SrBaTe2(110) (P4/mmm), 13.6 Å film
functional: rev-vdW-DF2
remark: doubtful: it includes the strain energy of another functional's geometry
surface energy γ: 0.4 J m⁻²